Simulation summary

HgGaO2 [P4mm] was studied in LDA, where its calculated electronic band gap equals 0.00 eV.
Within r2SCAN, GaAl2As3 (gallium aluminum arsenide) [I-4m2] is found to have a calculated electronic band gap of 1.60 eV.
Within r2SCAN+rVV10, AuPAsBr [R3m] is found to have a calculated electronic band gap of 0.19 eV.
YGa2AlN4 (yttrium gallium aluminum nitride) [Pm] (under uniaxial strain of -1.6% in the [100] direction) was studied in HSE06@PBE, where its calculated electronic band gap equals 2.46 eV.